formula & symmetry & case & theory & remark & result \\
\hline
HfO2 & Pca21 & Al on Hf's site next to Ti on Hf's site, in its lowest form at each charge & HSE06 & the pair may not be bound; the supercell may bias an open shell's anisotropy; not checked against measurements & (-2/-3) charge transition level above the VBM at -1.5% hydrostatic volume change 5.395 eV; (-2/-3) charge transition level above the VBM at +1.5% hydrostatic volume change 5.243 eV; Fermi level above EV at which the stable charge state changes between -2 and -3, with +2% biaxial strain in the (001) plane 5.266 eV; thermodynamic transition level ε(-2/-3) relative to the valence band maximum, uniaxial stress along [100] giving -1% strain 5.296 eV; thermodynamic transition level ε(-2/-3) relative to the valence band maximum, uniaxial stress along [100] giving +1% strain 5.335 eV \\
monoclinic gallium(III) oxide & - & In–O defect pair (In_Ga–O_i), most favourable atomic arrangement for each defect charge & HSE06 & the pair may not be bound; not checked against measurements & (0/-2) charge transition level above the VBM at -1.5% hydrostatic volume change 3.065 eV; (0/-2) charge transition level above the VBM at +1.5% hydrostatic volume change 3.077 eV; Fermi level above EV at which the stable charge state changes between 0 and -2, with +2% biaxial strain in the (001) plane 2.993 eV; thermodynamic transition level ε(0/-2) relative to the valence band maximum, uniaxial stress along [100] giving -1% strain 3.031 eV; thermodynamic transition level ε(0/-2) relative to the valence band maximum, uniaxial stress along [100] giving +1% strain 3.111 eV \\
diamond-cubic Ge & Fd-3m & Bi on Ge's site next to a vacancy of Ge, in its lowest form at each charge & HSE06 & the spin is unsure & (-1/-2) charge transition level above the VBM at -1.5% hydrostatic volume change 0.433 eV; (-1/-2) charge transition level above the VBM at +1.5% hydrostatic volume change 0.424 eV; charge transition level ε(-1/-2) relative to the VBM at -2% biaxial strain in the (001) plane, most favorable defect orientation 0.327 eV; charge transition level ε(-1/-2) relative to the VBM at +2% biaxial strain in the (001) plane, most favorable defect orientation 0.231 eV; thermodynamic transition level (-1/-2) relative to the valence band maximum, uniaxial stress along [110] giving -1% strain, energetically preferred orientation 0.346 eV; thermodynamic transition level (-1/-2) relative to the valence band maximum, uniaxial stress along [110] giving +1% strain, energetically preferred orientation 0.355 eV \\
bixbyite indium(III) oxide & Ia-3, cubic & C–Ti defect pair (C_O–Ti_In), most favourable atomic arrangement for each defect charge & HSE06 & the supercell may bias an open shell's anisotropy; not checked against measurements & (+2/+1) charge transition level above the VBM at -1.5% hydrostatic volume change 2.340 eV; (+2/+1) charge transition level above the VBM at +1.5% hydrostatic volume change 2.444 eV; charge transition level ε(+2/+1) relative to the VBM at -2% biaxial strain in the (001) plane, most favorable defect orientation 2.337 eV; charge transition level ε(+2/+1) relative to the VBM at +2% biaxial strain in the (001) plane, most favorable defect orientation 2.449 eV; thermodynamic transition level (+2/+1) relative to the valence band maximum, uniaxial stress along [110] giving -1% strain, energetically preferred orientation 2.367 eV; thermodynamic transition level (+2/+1) relative to the valence band maximum, uniaxial stress along [110] giving +1% strain, energetically preferred orientation 2.392 eV \\
wurtzite gallium(III) nitride & - & As–Ca defect pair (As_N–Ca_Ga), most favourable atomic arrangement for each defect charge & HSE06 & not checked against measurements & (+2/+1) charge transition level above the VBM at -1.5% hydrostatic volume change 0.564 eV; (+2/+1) charge transition level above the VBM at +1.5% hydrostatic volume change 0.523 eV; Fermi level above EV at which the stable charge state changes between +2 and +1, with -2% biaxial strain in the (001) plane 0.625 eV; thermodynamic transition level (+2/+1) relative to the valence band maximum, uniaxial stress along [100] giving -1% strain, energetically preferred orientation 0.495 eV; thermodynamic transition level (+2/+1) relative to the valence band maximum, uniaxial stress along [100] giving +1% strain, energetically preferred orientation 0.484 eV \\
4H-silicon carbide & - & Si-site Nb, most favourable atomic arrangement for each defect charge & HSE06 & not checked against measurements & (+1/0) charge transition level above the VBM at -1.5% hydrostatic volume change 2.118 eV; (+1/0) charge transition level above the VBM at +1.5% hydrostatic volume change 2.055 eV; Fermi level above EV at which the stable charge state changes between +1 and 0, with -2% biaxial strain in the (001) plane 2.119 eV; Fermi level above EV at which the stable charge state changes between +1 and 0, with +2% biaxial strain in the (001) plane 1.896 eV; thermodynamic transition level (+1/0) relative to the valence band maximum, uniaxial stress along [100] giving -1% strain, energetically preferred orientation 2.017 eV; thermodynamic transition level (+1/0) relative to the valence band maximum, uniaxial stress along [100] giving +1% strain, energetically preferred orientation 2.012 eV \\
HfZrO4 & Pc & La on Zr's site next to Ti on Hf's site, an ordered alloy, in its lowest form at each charge & HSE06 & the supercell may bias an open shell's anisotropy; its two charges lie on unlike sites or axes; not checked against measurements & (-1/-2) charge transition level above the VBM at -1.5% hydrostatic volume change 3.980 eV; (-1/-2) charge transition level above the VBM at +1.5% hydrostatic volume change 3.852 eV; Fermi level above EV at which the stable charge state changes between -1 and -2, with -2% biaxial strain in the (001) plane 3.997 eV; Fermi level above EV at which the stable charge state changes between -1 and -2, with +2% biaxial strain in the (001) plane 3.894 eV; thermodynamic transition level ε(-1/-2) relative to the valence band maximum, uniaxial stress along [100] giving -1% strain 3.904 eV; thermodynamic transition level ε(-1/-2) relative to the valence band maximum, uniaxial stress along [100] giving +1% strain 3.918 eV \\
cubic scandia & - & Mg–vacancy defect pair (Mg_Sc–Vac_O), most favourable atomic arrangement for each defect charge & HSE06 & the supercell may bias an open shell's anisotropy; its two charges lie on unlike sites or axes; not checked against measurements & (+1/0) charge transition level above the VBM at -1.5% hydrostatic volume change 3.899 eV; (+1/0) charge transition level above the VBM at +1.5% hydrostatic volume change 3.939 eV; charge transition level ε(+1/0) relative to the VBM at -2% biaxial strain in the (001) plane, most favorable defect orientation 3.826 eV; charge transition level ε(+1/0) relative to the VBM at +2% biaxial strain in the (001) plane, most favorable defect orientation 3.866 eV; thermodynamic transition level (+1/0) relative to the valence band maximum, uniaxial stress along [110] giving -1% strain, energetically preferred orientation 3.916 eV; thermodynamic transition level (+1/0) relative to the valence band maximum, uniaxial stress along [110] giving +1% strain, energetically preferred orientation 3.921 eV \\
zinc-blende gallium(III) arsenide & F-43m, cubic & Ga–Li defect pair (Ga_As–Li_i), most favourable atomic arrangement for each defect charge & HSE06 & the spin is unsure & (+1/0) charge transition level above the VBM at -1.5% hydrostatic volume change 0.152 eV; (+1/0) charge transition level above the VBM at +1.5% hydrostatic volume change 0.208 eV; charge transition level ε(+1/0) relative to the VBM at +2% biaxial strain in the (001) plane, most favorable defect orientation 0.096 eV; thermodynamic transition level (+1/0) relative to the valence band maximum, uniaxial stress along [110] giving -1% strain, energetically preferred orientation 0.119 eV; thermodynamic transition level (+1/0) relative to the valence band maximum, uniaxial stress along [110] giving +1% strain, energetically preferred orientation 0.162 eV \\
alpha-aluminum oxide & R-3c, rhombohedral & C–C defect pair (C_Al–C_O), most favourable atomic arrangement for each defect charge & HSE06 & not checked against measurements & (-1/-3) charge transition level above the VBM at -1.5% hydrostatic volume change 5.890 eV; (-1/-3) charge transition level above the VBM at +1.5% hydrostatic volume change 5.598 eV; Fermi level above EV at which the stable charge state changes between -1 and -3, with -2% biaxial strain in the (001) plane 6.145 eV; Fermi level above EV at which the stable charge state changes between -1 and -3, with +2% biaxial strain in the (001) plane 5.116 eV; thermodynamic transition level (-1/-3) relative to the valence band maximum, uniaxial stress along [100] giving -1% strain, energetically preferred orientation 5.777 eV; thermodynamic transition level (-1/-3) relative to the valence band maximum, uniaxial stress along [100] giving +1% strain, energetically preferred orientation 5.608 eV \\
C & Fd-3m & Ge on C's site next to interstitial C, in its lowest form at each charge & HSE06 & the spin is unsure & (+1/0) charge transition level above the VBM at -1.5% hydrostatic volume change 0.941 eV; (+1/0) charge transition level above the VBM at +1.5% hydrostatic volume change 0.926 eV; charge transition level ε(+1/0) relative to the VBM at -2% biaxial strain in the (001) plane, most favorable defect orientation 0.698 eV; charge transition level ε(+1/0) relative to the VBM at +2% biaxial strain in the (001) plane, most favorable defect orientation 0.711 eV; thermodynamic transition level (+1/0) relative to the valence band maximum, uniaxial stress along [110] giving -1% strain, energetically preferred orientation 0.886 eV; thermodynamic transition level (+1/0) relative to the valence band maximum, uniaxial stress along [110] giving +1% strain, energetically preferred orientation 0.860 eV \\
diamond cubic Si & Fd-3m & Pt on Si's site next to interstitial Li, in its lowest form at each charge & HSE06 & the spin is unsure & (0/-1) charge transition level above the VBM at -1.5% hydrostatic volume change 0.925 eV; (0/-1) charge transition level above the VBM at +1.5% hydrostatic volume change 0.916 eV; thermodynamic transition level (0/-1) relative to the valence band maximum, uniaxial stress along [110] giving -1% strain, energetically preferred orientation 0.883 eV; thermodynamic transition level (0/-1) relative to the valence band maximum, uniaxial stress along [110] giving +1% strain, energetically preferred orientation 0.910 eV \\
wurtzite aluminum nitride & P63mc, hexagonal & B–Be defect pair (B_Al–Be_Al), most favourable atomic arrangement for each defect charge & HSE06 & not checked against measurements & (0/-1) charge transition level above the VBM at -1.5% hydrostatic volume change 1.418 eV; (0/-1) charge transition level above the VBM at +1.5% hydrostatic volume change 1.522 eV; Fermi level above EV at which the stable charge state changes between 0 and -1, with -2% biaxial strain in the (001) plane 1.514 eV; Fermi level above EV at which the stable charge state changes between 0 and -1, with +2% biaxial strain in the (001) plane 1.418 eV; thermodynamic transition level (0/-1) relative to the valence band maximum, uniaxial stress along [100] giving -1% strain, energetically preferred orientation 1.507 eV; thermodynamic transition level (0/-1) relative to the valence band maximum, uniaxial stress along [100] giving +1% strain, energetically preferred orientation 1.489 eV \\
m-zirconium dioxide & - & Ca–Nb defect pair (Ca_Zr–Nb_Zr), most favourable atomic arrangement for each defect charge & HSE06 & the pair may not be bound; the supercell may bias an open shell's anisotropy; not checked against measurements & (-2/-3) charge transition level above the VBM at -1.5% hydrostatic volume change 4.991 eV; (-2/-3) charge transition level above the VBM at +1.5% hydrostatic volume change 4.829 eV; Fermi level above EV at which the stable charge state changes between -2 and -3, with -2% biaxial strain in the (001) plane 5.126 eV; Fermi level above EV at which the stable charge state changes between -2 and -3, with +2% biaxial strain in the (001) plane 4.737 eV; thermodynamic transition level ε(-2/-3) relative to the valence band maximum, uniaxial stress along [100] giving -1% strain 4.955 eV; thermodynamic transition level ε(-2/-3) relative to the valence band maximum, uniaxial stress along [100] giving +1% strain 4.847 eV \\
α-quartz SiO2 & P3221 & Al on Si's site next to Al on Si's site, in its lowest form at each charge & HSE06 & the supercell may bias an open shell's anisotropy; not checked against measurements & (0/-1) charge transition level above the VBM at -1.5% hydrostatic volume change 1.137 eV; (0/-1) charge transition level above the VBM at +1.5% hydrostatic volume change 1.170 eV; Fermi level above EV at which the stable charge state changes between 0 and -1, with -2% biaxial strain in the (001) plane 1.046 eV; Fermi level above EV at which the stable charge state changes between 0 and -1, with +2% biaxial strain in the (001) plane 1.238 eV; thermodynamic transition level (0/-1) relative to the valence band maximum, uniaxial stress along [100] giving -1% strain, energetically preferred orientation 1.159 eV; thermodynamic transition level (0/-1) relative to the valence band maximum, uniaxial stress along [100] giving +1% strain, energetically preferred orientation 1.180 eV \\
cubic cadmium telluride & - & cadmium divacancy (Vac_Cd–Vac_Cd), most favourable atomic arrangement for each defect charge & HSE06 & the pair may not be bound; not checked against measurements & (-2/-3) charge transition level above the VBM at -1.5% hydrostatic volume change 1.326 eV; (-2/-3) charge transition level above the VBM at +1.5% hydrostatic volume change 1.417 eV; charge transition level ε(-2/-3) relative to the VBM at -2% biaxial strain in the (001) plane, most favorable defect orientation 1.346 eV; charge transition level ε(-2/-3) relative to the VBM at +2% biaxial strain in the (001) plane, most favorable defect orientation 1.356 eV; thermodynamic transition level (-2/-3) relative to the valence band maximum, uniaxial stress along [110] giving -1% strain, energetically preferred orientation 1.348 eV; thermodynamic transition level (-2/-3) relative to the valence band maximum, uniaxial stress along [110] giving +1% strain, energetically preferred orientation 1.367 eV \\